DFT results

| Formula | Symmetry | System | Method | Remark | Surface energy [J/m²] | observed |
|---|---|---|---|---|---|---|
| HfSiC2(11-20) | R3m | 9.9 Å thick | LDA | doubtful: it includes the strain energy of another functional's geometry | 1.71 | - |
| Pb6SeTe5(10-10) | P-3m1 | 3.9 Å thick | PBEsol | - | 0.47 | - |
| TiWGe(10-10) | P-62m | 12.1 Å thick | r2SCAN | doubtful: it includes the strain energy of another functional's geometry | 2.25 | - |
| EuGe2-type CaSi2 | P-3m1 | (11-20) surface, 3.9 Å film | PBEsol | - | 0.94 | - |
| HfWO4 | Cmmm | (010) surface, 13.9 Å film | r2SCAN+rVV10 | doubtful: it includes the strain energy of another functional's geometry | 1.20 | - |
| Hf2CrN3(10-10) | P-3m1 | 8.2 Å thick | RPBE | doubtful: it includes the strain energy of another functional's geometry | 2.34 | - |
| MnP-type NiSi | Pnma | (100) surface, 10.2 Å film | LDA | doubtful: it includes the strain energy of another functional's geometry | 2.65 | - |
| L12 scandium trialuminide(111) | Pm-3m | 7.1 Å thick | PET-OMat-S (machine-learned potential) | - | 1.15 | - |
| hafnium zirconate(110) | I41/a | 7.1 Å thick | PET-MAD-S 1.6 (machine-learned potential) | - | 1.23 | - |
| RuCoSi2 | P21 | (001) surface, 13.7 Å film | r2SCAN | doubtful: it includes the strain energy of another functional's geometry | 2.16 | - |
| TiTaGeSi3(100) | C2 | 4.3 Å thick | RPBE | doubtful: it includes the strain energy of another functional's geometry | 1.39 | - |
| 2H-elemental silver(0001) | - | 14.1 Å thick | PBEsol | - | 1.03 | Ag (Fm-3m): mean surface energy = 1.13 J/m² (solid-vapor interface) |
| yttrium orthoniobate(001) | P2/c | 10.5 Å thick | r2SCAN | - | 1.07 | - |
| AuAlSn2(11-20) | P-3m1 | 9.0 Å thick | MACE-MPA-0 (machine-learned potential) | - | 0.50 | - |
| stishovite (silicon dioxide) | - | (101)-oriented surface, 11.3 Å thick | PBEsol | - | 2.19 | SiO2 (amorphous): mean surface energy = 0.259 J/m² (296 K, heat of solution) |
| layered hexagonal aluminium nitride(11-20) | - | 13.2 Å thick | RPBE | doubtful: it includes the strain energy of another functional's geometry | 1.72 | - |
| CsKBr2(11-20) | P-3m1 | 7.1 Å thick | vdW-DF2 | doubtful: it includes the strain energy of another functional's geometry | 0.31 | - |
| Hf | P6/mmm | (0001) surface, 13.1 Å film | LDA | - | 1.94 | - |
| wurtzite zinc telluride(11-20) | - | 10.9 Å thick | PBE | - | 0.21 | ZnTe (F-43m): surface energy = 0.56 J/m² ((110) face, fracture energy, fracture experiments) |
| rutile stannic oxide(100) | - | 9.6 Å thick | rigid-ion Morse (force field) | - | 2.20 | - |
| Ga2AlAs3(010) | Imm2 | 12.1 Å thick | r2SCAN | - | 0.70 | - |
| Mn2As | P4/nmm | (100) surface, 7.1 Å film | PBEsol | - | 1.63 | - |
| W2Mo | I4/mmm | (001) surface, 9.4 Å film | EAM (force field) | - | 3.21 | - |
| BeZnO2 | I-42d | (110) surface, 6.1 Å film | PBE | - | 1.01 | - |